Crystal	System	Theory	Remark	Result
the reaction Ru(CH2CHCHCH2)(PhEt)* + O* → Ru(CH2CHCHCH2)* + cyclo[C(CH2CH3)(O)CHCHCHCHCH]* on Ru(0001) precovered with 7.5 O per nm²	1.59 nm² cell, PhEt: ethylbenzene	harmonic transition-state theory on r²SCAN+rVV10//rev-vdW-DF2	the same calculation in rev-vdW-DF2 missed its lab check on clean surfaces' barriers; an adsorbate's ring lies on the surface, and has nearly left its metal; an adsorbed state may be short-lived; the barrier may be far too high, as the path may not begin at the reactant's lowest pose; the barrier may be too low, as DFT didn't follow the whole path; DFT didn't follow the whole path; may be too fast, as any rise to the separated fragments isn't counted	log10 of the forward rate constant in site⁻¹ s⁻¹ at 200 °C and unit coverages -3.7; log10 of the forward rate constant in site⁻¹ s⁻¹ at 300 °C and unit coverages -0.8; log10 of the forward rate constant in site⁻¹ s⁻¹ at 400 °C and unit coverages 1.2
the reaction Ir(Me-amd)(CO)2* → Ir(CH3NC(CH3)NCH2)(CO)2* + H* on Ir(111) precovered with 7.4 O per nm²	1.61 nm² cell, Me-amd: N,N'-dimethylacetamidinate	harmonic transition-state theory on rev-vdW-DF2	this method missed its lab check on clean surfaces' barriers; may be too fast, as any rise to the separated fragments isn't counted	log₁₀ of the forward rate constant kf (s⁻¹) at 200 °C 9.2; log₁₀ of the forward rate constant kf (s⁻¹) at 300 °C 10.2; log₁₀ of the forward rate constant kf (s⁻¹) at 400 °C 10.9; log₁₀ of the reaction probability per gas-surface collision at 300 °C, without blocking by the layer 0.0
the reaction SiH(CH3)3* → Si(CH3)3* + H* on Mo(110) precovered with 8.0 Cl per nm²	1.12 nm² cell	harmonic transition-state theory on r²SCAN+rVV10//rev-vdW-DF2	the same calculation in rev-vdW-DF2 missed its lab check on clean surfaces' barriers; the layer rearranges into a higher form than its reference, and a lower one may exist; may be too fast, as any rise to the separated fragments isn't counted	log₁₀ of the forward rate constant kf (s⁻¹) at 200 °C 5.7; log₁₀ of the forward rate constant kf (s⁻¹) at 300 °C 6.7; log₁₀ of the forward rate constant kf (s⁻¹) at 400 °C 7.4; log₁₀ of the reaction probability per gas-surface collision at 300 °C, without blocking by the layer -6.0
the reaction SiH3Cl* → SiH2Cl* + H* on Si-terminated IrSi(011) (axes b < a < c) precovered with 10.2 F per nm²	1.57 nm² cell	harmonic transition-state theory on r²SCAN+rVV10//rev-vdW-DF2	the same calculation in rev-vdW-DF2 missed its lab check on clean surfaces' barriers; the surface itself rearranges; the layer rearranges into a lower form than its reference; an adsorbed state may be short-lived; it may split as it lands; the layer has a lower arrangement that the search missed; the saddle has no imaginary mode on a rigid slab; counts from the reactant's rearranged layer; the top may be too high, as its layer is in a higher form than the reactant's; the search may have missed a lower arrangement of the layer; may include a further rebuilding of the surface; DFT didn't follow the whole path; may be too fast, as any rise to the separated fragments isn't counted	log₁₀ of the forward rate constant kf (s⁻¹) at 200 °C 11.7; log₁₀ of the forward rate constant kf (s⁻¹) at 300 °C 11.7; log₁₀ of the forward rate constant kf (s⁻¹) at 400 °C 11.7
the reaction Ni(tmeda)* → Ni* + tmeda* on Ni/Si-terminated NiSi(010) (axes b < a < c)	tmeda: tetramethylethylenediamine	harmonic transition-state theory on rev-vdW-DF2	this method missed its lab check on barriers	log₁₀ of the forward rate constant kf (s⁻¹) at 200 °C 6.4; log₁₀ of the forward rate constant kf (s⁻¹) at 300 °C 7.7; log₁₀ of the forward rate constant kf (s⁻¹) at 400 °C 8.5; log10 of the backward rate constant in site⁻¹ s⁻¹ at 300 °C and unit coverages 10.5
surface reaction SiI3_ads → SiI2_ads + I_ads on CoSi2(110), Co/Si termination	-	harmonic transition-state theory on optB88-vdW//rev-vdW-DF2	the same calculation in rev-vdW-DF2 missed its lab check on barriers; no saddle, as the path falls straight to the products	log₁₀ of the forward rate constant kf (s⁻¹) at 200 °C 10.8; log₁₀ of the forward rate constant kf (s⁻¹) at 300 °C 11.1; log₁₀ of the forward rate constant kf (s⁻¹) at 400 °C 11.2
reaction N2* → 2 N* on Al/Cu-terminated θ-CuAl2(101)	-	harmonic transition-state theory on RPBE//rev-vdW-DF2	-	log₁₀ of the forward rate constant kf (s⁻¹) at 200 °C -5.0; log₁₀ of the forward rate constant kf (s⁻¹) at 300 °C -2.6; log₁₀ of the forward rate constant kf (s⁻¹) at 400 °C -0.9; log10 of the reactive sticking probability at 300 °C -16.0
HfF* → Hf* + F* on HfN(100) (Hf/N termination)	-	harmonic transition-state theory on optB88-vdW//rev-vdW-DF2	the same calculation in rev-vdW-DF2 missed its lab check on barriers	log₁₀ of the forward rate constant kf (s⁻¹) at 200 °C -0.7; log₁₀ of the forward rate constant kf (s⁻¹) at 300 °C 1.5; log₁₀ of the forward rate constant kf (s⁻¹) at 400 °C 3.0; log10 of the backward rate constant in site⁻¹ s⁻¹ at 300 °C and unit coverages 6.5
reaction Ni(dmap)2* → Ni(dmap)* + dmap* on Al/Ni-terminated NiAl(110) precovered with 1.2 dmap per nm²	1.64 nm² cell, dmap: 1-dimethylamino-2-propoxide	harmonic transition-state theory on r²SCAN+rVV10//rev-vdW-DF2	the same calculation in rev-vdW-DF2 missed its lab check on clean surfaces' barriers; the layer has a lower arrangement that the search missed; the search may have missed a lower arrangement of the layer; may be too fast, as any rise to the separated fragments isn't counted; DFT didn't follow the whole path	log₁₀ of the forward rate constant kf (s⁻¹) at 200 °C 12.6; log₁₀ of the forward rate constant kf (s⁻¹) at 300 °C 12.7; log₁₀ of the forward rate constant kf (s⁻¹) at 400 °C 12.9
the reaction HCOOH* → CHOH* + O* on Rh(111) precovered with 9.9 F per nm²	1.01 nm² cell	harmonic transition-state theory on r²SCAN+rVV10//rev-vdW-DF2	the same calculation in rev-vdW-DF2 missed its lab check on clean surfaces' barriers; the barrier may be too high, as the path starts above the reactants' lowest state; only an estimate, as no saddle converged; the slab's lower magnetic state isn't used	log₁₀ of the forward rate constant kf (s⁻¹) at 200 °C -14.7; log₁₀ of the forward rate constant kf (s⁻¹) at 300 °C -10.0; log₁₀ of the forward rate constant kf (s⁻¹) at 400 °C -6.6; log10 of the backward rate constant in site⁻¹ s⁻¹ at 300 °C and unit coverages -3.1; log₁₀ of the reaction probability per gas-surface collision at 300 °C, without blocking by the layer -13.1
dissociation of adsorbed AlHBr2 into AlHBr* and Br* on Al-terminated ZrAl3(110) (D0₂₃ structure)	-	harmonic transition-state theory on rev-vdW-DF2	this method missed its lab check on barriers	log₁₀ of the forward rate constant kf (s⁻¹) at 200 °C 10.0; log₁₀ of the forward rate constant kf (s⁻¹) at 300 °C 10.4; log₁₀ of the forward rate constant kf (s⁻¹) at 400 °C 10.8; log10 of the backward rate constant in site⁻¹ s⁻¹ at 300 °C and unit coverages 11.4; log10 of the reactive sticking probability at 300 °C 0.0
the reaction Ti(N(CH3)2)2Cl2* → Ti(N(CH3)2)2Cl* + Cl* on Al-terminated γ-TiAl(110) precovered with 5.8 C2H5 per nm²	1.37 nm² cell	harmonic transition-state theory on r²SCAN+rVV10//rev-vdW-DF2	the same calculation in rev-vdW-DF2 missed its lab check on clean surfaces' barriers; the surface itself rearranges; the barrier may be too high, as the path starts above the reactants' lowest state; the energy of spin polarization is rev-vdW-DF2's; the program warned about an electronic state; the layer rearranges into a higher form than its reference, and a lower one may exist; may include a further rebuilding of the surface; the slab's lower magnetic state isn't used; may be too fast, as any rise to the separated fragments isn't counted	log₁₀ of the forward rate constant kf (s⁻¹) at 200 °C -0.4; log₁₀ of the forward rate constant kf (s⁻¹) at 300 °C 1.6; log₁₀ of the forward rate constant kf (s⁻¹) at 400 °C 3.0